First-principles data

| compound | symmetry | case | method | remark | result |
|---|---|---|---|---|---|
| wurtzite aluminum nitride | P63mc | complex formed by oxygen on the nitrogen site and scandium on the aluminum site, in its lowest form at each charge | DFT-HSE06 | not checked against measurements | transition level ε(0/-1) measured from the VBM 5.14 eV; pressure coefficient of ε(0/-1) − EV 30 meV/GPa; rate of change with pressure of EC − ET for the (0/-1) level 13 meV/GPa |
| B4 zinc oxide | - | complex formed by silver on the zinc site and silicon on the zinc site, in its lowest form at each charge | DFT-r2SCAN | one charge would lose its carrier to a band; not checked against measurements | transition level ε(+2/+1) measured from the VBM -0.20 eV; pressure coefficient of ε(+2/+1) − EV -11 meV/GPa; rate of change with pressure of EC − ET for the (+2/+1) level 21 meV/GPa |
| beta-silicon nitride | - | complex formed by hafnium on the silicon site and a nitrogen vacancy, on the N site with 3 Si neighbours at a mean 1.73 Å, net spin 0 μB at charge +1 and 1 μB at charge 0 | DD-r2SCAN | - | transition level ε(+1/0) measured from the VBM 2.62 eV; transition level ε(+1/0) measured down from the CBM 4.33 eV |
| stibnite antimony trisulfide | - | calcium on the antimony site, on the 4c site with 6 S neighbours at a mean 2.84 Å | DFT-HSE06 | a lower state may be missing; not checked against measurements | transition level ε(+1/-1) measured from the VBM 0.54 eV; transition level ε(+1/-1) measured down from the CBM 1.30 eV |